Calculated properties

When an In atom (bonded to 6 O; 2.86 Å from the defect) at interstitial H (charge -1; as a hydroxyl; nearest metals Ga at 2.3 Å, In at 2.6 Å, In at 2.7 Å, Ga at 2.7 Å and In at 2.9 Å) in amorphous In-Ga-Zn oxide (In:Ga:Zn = 2:2:1) is calculated with HSE06 on r2SCAN geometries (remark: such values missed their lab check, which had only other elements; a learned potential made the glass; the structure isn't a minimum in HSE06; metals trap two of the electrons, and in HSE06 such forms are almost never as stable as charge +1; the sign means little, as η is near 1), the quadrupole coupling C_Q of ¹¹⁵In is 126 MHz.